compound	symmetry	system	method	result
wolframite-type NiMoO4	P2/c	-	r2SCAN+U	average surface energy of the equilibrium crystal shape 0.81 J/m^2; surface area fraction of the dominant form on the equilibrium crystal shape 27 %; flatness of the equilibrium crystal shape 1.17; elongation of the equilibrium crystal shape 1.2; Wadell sphericity of the Wulff polyhedron 0.92; formation energy at a particle size of 5 nm -1.673 eV per atom
Zr5In4	I4/mmm	-	r²SCAN	average surface energy of the equilibrium crystal shape 1.41 J/m^2; flatness of the equilibrium crystal shape 1; elongation of the equilibrium crystal shape 1.17; Wadell sphericity of the Wulff polyhedron 0.93; formation energy at a particle size of 5 nm -0.130 eV per atom
RbY₃(CN₂)₅	P2₁/m, No. 11	-	r²SCAN	average surface energy of the equilibrium crystal shape 0.35 J/m^2; surface area fraction of the dominant form on the equilibrium crystal shape 64 %; flatness of the equilibrium crystal shape 2.81; elongation of the equilibrium crystal shape 1.88; formation energy at a particle size of 5 nm -0.819 eV per atom
LiVSi₂N₄	P6₃/mmc, No. 194	-	r2SCAN+rVV10	average surface energy of the equilibrium crystal shape 1.08 J/m^2; surface area fraction of the dominant form on the equilibrium crystal shape 51 %; flatness of the equilibrium crystal shape 1.89; elongation of the equilibrium crystal shape 1; Wadell sphericity of the Wulff polyhedron 0.79; formation energy at a particle size of 5 nm -1.034 eV per atom
SrScZn3	R-3m	-	r2SCAN+rVV10	average surface energy of the equilibrium crystal shape 0.74 J/m^2; surface area fraction of the dominant form on the equilibrium crystal shape 58 %; flatness of the equilibrium crystal shape 2.79; elongation of the equilibrium crystal shape 1; Wadell sphericity of the Wulff polyhedron 0.77; formation energy at a particle size of 5 nm -0.172 eV per atom
La₂Te₃	Fddd, No. 70	-	r2SCAN+rVV10	average surface energy of the equilibrium crystal shape 0.47 J/m^2; surface area fraction of the dominant form on the equilibrium crystal shape 46 %; flatness of the equilibrium crystal shape 1.08; elongation of the equilibrium crystal shape 1.02; Wadell sphericity of the Wulff polyhedron 0.86; formation energy at a particle size of 5 nm -1.619 eV per atom
Sc₅PbB₈Bi	P3m1, No. 156	-	r2SCAN+rVV10	average surface energy of the equilibrium crystal shape 0.71 J/m^2; surface area fraction of the dominant form on the equilibrium crystal shape 78 %; flatness of the equilibrium crystal shape 6.3; elongation of the equilibrium crystal shape 1; Wadell sphericity of the Wulff polyhedron 0.55; formation energy at a particle size of 5 nm -0.623 eV per atom
SrNiO3	Pnma	-	r2SCAN+rVV10	average surface energy of the equilibrium crystal shape 1.16 J/m^2; surface area fraction of the dominant form on the equilibrium crystal shape 47 %; flatness of the equilibrium crystal shape 1.05; elongation of the equilibrium crystal shape 2.25; Wadell sphericity of the Wulff polyhedron 0.85; formation energy at a particle size of 5 nm -1.893 eV per atom
RbLiMn₂As₂	P4/nmm, No. 129	-	r²SCAN	average surface energy of the equilibrium crystal shape 0.18 J/m^2; surface area fraction of the dominant form on the equilibrium crystal shape 82 %; flatness of the equilibrium crystal shape 8.16; elongation of the equilibrium crystal shape 1; Wadell sphericity of the Wulff polyhedron 0.48
Tl₂Ga₂SiSe₆	I4/mcm, No. 140	-	r2SCAN+rVV10	average surface energy of the equilibrium crystal shape 0.33 J/m^2; surface area fraction of the dominant form on the equilibrium crystal shape 33 %; flatness of the equilibrium crystal shape 1; elongation of the equilibrium crystal shape 2.62; Wadell sphericity of the Wulff polyhedron 0.85; formation energy at a particle size of 5 nm -0.564 eV per atom
Sr₅CdP₂F	I4/mcm, No. 140	face: (0 0 1)	r²SCAN	average surface energy of the equilibrium crystal shape 0.61 J/m^2; surface area fraction of the dominant form on the equilibrium crystal shape 40 %; flatness of the equilibrium crystal shape 1.09; elongation of the equilibrium crystal shape 1; Wadell sphericity of the Wulff polyhedron 0.95; formation energy at a particle size of 5 nm -1.339 eV per atom
Zn₅InGaO₈	P2₁/m, No. 11	-	r²SCAN	average surface energy of the equilibrium crystal shape 0.66 J/m^2; surface area fraction of the dominant form on the equilibrium crystal shape 59 %; flatness of the equilibrium crystal shape 2.7; elongation of the equilibrium crystal shape 1.01; Wadell sphericity of the Wulff polyhedron 0.74; formation energy at a particle size of 5 nm -1.672 eV per atom
Hf₆Hg₄C₅	P3̄m1, No. 164	-	GGA-PBEsol	average surface energy of the equilibrium crystal shape 0.99 J/m^2; surface area fraction of the dominant form on the equilibrium crystal shape 58 %; flatness of the equilibrium crystal shape 2.76; elongation of the equilibrium crystal shape 1; Wadell sphericity of the Wulff polyhedron 0.73; formation energy at a particle size of 5 nm -0.555 eV per atom
Ta19O20	Cmmm	-	r²SCAN	average surface energy of the equilibrium crystal shape 1.16 J/m^2; surface area fraction of the dominant form on the equilibrium crystal shape 57 %; flatness of the equilibrium crystal shape 2.71; elongation of the equilibrium crystal shape 1.03; Wadell sphericity of the Wulff polyhedron 0.72; formation energy at a particle size of 5 nm -2.069 eV per atom
Fe₉Ni₈Te₄	P4/m, No. 83	-	r²SCAN	average surface energy of the equilibrium crystal shape 0.92 J/m^2; surface area fraction of the dominant form on the equilibrium crystal shape 56 %; flatness of the equilibrium crystal shape 1; elongation of the equilibrium crystal shape 1.48; Wadell sphericity of the Wulff polyhedron 0.88; formation energy at a particle size of 5 nm 0.113 eV per atom
Ac2NiPdIn	Amm2	-	r²SCAN	average surface energy of the equilibrium crystal shape 0.86 J/m^2; surface area fraction of the dominant form on the equilibrium crystal shape 35 %; flatness of the equilibrium crystal shape 1.01; elongation of the equilibrium crystal shape 1.09; Wadell sphericity of the Wulff polyhedron 0.94; formation energy at a particle size of 5 nm -0.410 eV per atom
Rb₃Pd₉Ge₄Si₂	Imma, No. 74	-	r²SCAN	average surface energy of the equilibrium crystal shape 0.83 J/m^2; surface area fraction of the dominant form on the equilibrium crystal shape 27 %; flatness of the equilibrium crystal shape 1.12; elongation of the equilibrium crystal shape 1.06; Wadell sphericity of the Wulff polyhedron 0.95; formation energy at a particle size of 5 nm -0.337 eV per atom
TlZr4Te5	P-6m2	-	r2SCAN+rVV10	average surface energy of the equilibrium crystal shape 0.72 J/m^2; surface area fraction of the dominant form on the equilibrium crystal shape 50 %; flatness of the equilibrium crystal shape 2.15; elongation of the equilibrium crystal shape 1; Wadell sphericity of the Wulff polyhedron 0.83; formation energy at a particle size of 5 nm -0.780 eV per atom
TlHf₂GeTe₂	P6₃/mmc, No. 194	face: (0 0 1)	r2SCAN+rVV10	average surface energy of the equilibrium crystal shape 0.65 J/m^2; surface area fraction of the dominant form on the equilibrium crystal shape 47 %; flatness of the equilibrium crystal shape 1.99; elongation of the equilibrium crystal shape 1; formation energy at a particle size of 5 nm -0.599 eV per atom; area fraction of {0001} facets in the Wulff shape 47 %
BaGd2NiO5	Immm	-	r²SCAN	average surface energy of the equilibrium crystal shape 1.11 J/m^2; flatness of the equilibrium crystal shape 1.02; formation energy at a particle size of 5 nm -2.860 eV per atom
La₄Al₃O₁₀	I4/mmm, No. 139	-	r²SCAN	average surface energy of the equilibrium crystal shape 1.22 J/m^2; flatness of the equilibrium crystal shape 1.32; elongation of the equilibrium crystal shape 1; Wadell sphericity of the Wulff polyhedron 0.92; formation energy at a particle size of 5 nm -3.406 eV per atom
Li11Ga4C24	P-3m1	-	r2SCAN+rVV10	average surface energy of the equilibrium crystal shape 0.61 J/m^2; surface area fraction of the dominant form on the equilibrium crystal shape 79 %; flatness of the equilibrium crystal shape 6.84; elongation of the equilibrium crystal shape 1; Wadell sphericity of the Wulff polyhedron 0.53; formation energy at a particle size of 5 nm 0.009 eV per atom
La₂O₃	P2₁/m, No. 11	-	r²SCAN	average surface energy of the equilibrium crystal shape 0.49 J/m^2; surface area fraction of the dominant form on the equilibrium crystal shape 52 %; flatness of the equilibrium crystal shape 2.45; elongation of the equilibrium crystal shape 1.05; Wadell sphericity of the Wulff polyhedron 0.76; formation energy at a particle size of 5 nm -3.494 eV per atom
Pd₆S	P3̄m1, No. 164	-	r²SCAN	average surface energy of the equilibrium crystal shape 0.88 J/m^2; surface area fraction of the dominant form on the equilibrium crystal shape 45 %; flatness of the equilibrium crystal shape 1.78; elongation of the equilibrium crystal shape 1
KCa2Ni2Ru4P6	I4/mmm	-	r²SCAN	average surface energy of the equilibrium crystal shape 0.81 J/m^2; surface area fraction of the dominant form on the equilibrium crystal shape 58 %; flatness of the equilibrium crystal shape 3.37; elongation of the equilibrium crystal shape 1; Wadell sphericity of the Wulff polyhedron 0.74; formation energy at a particle size of 5 nm -0.763 eV per atom
PbBiAl₂O₅F	P4₂/m, No. 84	-	r²SCAN	average surface energy of the equilibrium crystal shape 0.46 J/m^2; surface area fraction of the dominant form on the equilibrium crystal shape 77 %; flatness of the equilibrium crystal shape 1; elongation of the equilibrium crystal shape 2.22; Wadell sphericity of the Wulff polyhedron 0.80; formation energy at a particle size of 5 nm -2.363 eV per atom
Zn₃N₂	R3̄m, No. 166	-	r²SCAN	average surface energy of the equilibrium crystal shape 0.58 J/m^2; surface area fraction of the dominant form on the equilibrium crystal shape 55 %; flatness of the equilibrium crystal shape 2.52; elongation of the equilibrium crystal shape 1; Wadell sphericity of the Wulff polyhedron 0.78; formation energy at a particle size of 5 nm 0.086 eV per atom
Sc₄SnSe₃	I4/mmm, No. 139	-	GGA-PBEsol	average surface energy of the equilibrium crystal shape 0.55 J/m^2; surface area fraction of the dominant form on the equilibrium crystal shape 69 %; flatness of the equilibrium crystal shape 1; elongation of the equilibrium crystal shape 1.11; Wadell sphericity of the Wulff polyhedron 0.80; formation energy at a particle size of 5 nm -1.307 eV per atom
Cs2Cu2SnSe4	Ibam	-	r2SCAN+rVV10	average surface energy of the equilibrium crystal shape 0.31 J/m^2; surface area fraction of the dominant form on the equilibrium crystal shape 39 %; flatness of the equilibrium crystal shape 1.09; elongation of the equilibrium crystal shape 1.18; Wadell sphericity of the Wulff polyhedron 0.93; formation energy at a particle size of 5 nm -0.716 eV per atom
Sc₃Hf₂Hg₂B₈	P3̄m1, No. 164	-	r²SCAN	average surface energy of the equilibrium crystal shape 1.37 J/m^2; surface area fraction of the dominant form on the equilibrium crystal shape 58 %; flatness of the equilibrium crystal shape 3.01; elongation of the equilibrium crystal shape 1; Wadell sphericity of the Wulff polyhedron 0.76; formation energy at a particle size of 5 nm -0.676 eV per atom
Rb₂SiTe₃	C2/m, No. 12	-	r2SCAN+rVV10	average surface energy of the equilibrium crystal shape 0.20 J/m^2; surface area fraction of the dominant form on the equilibrium crystal shape 43 %; flatness of the equilibrium crystal shape 1.26; elongation of the equilibrium crystal shape 1.17; Wadell sphericity of the Wulff polyhedron 0.90; formation energy at a particle size of 5 nm -0.722 eV per atom
NaHf₅Ge₅Sb₅	P4/nmm, No. 129	-	r2SCAN+rVV10	average surface energy of the equilibrium crystal shape 0.67 J/m^2; surface area fraction of the dominant form on the equilibrium crystal shape 67 %; flatness of the equilibrium crystal shape 4.11; elongation of the equilibrium crystal shape 1; Wadell sphericity of the Wulff polyhedron 0.67; formation energy at a particle size of 5 nm -0.378 eV per atom